DFT results

| crystal | system | method | remark | NQCC C_Q for ¹⁷O [MHz] |
|---|---|---|---|---|
| low-density amorphous InGaZnO4 (5.24 g/cm³) | O atom (bonded to 1 In and 2 Ga at 1.86 to 2.11 Å), defect-free, quenched sample 1 | r2SCAN with semicore states | such values missed their lab check; a learned potential made the glass | 5.32 |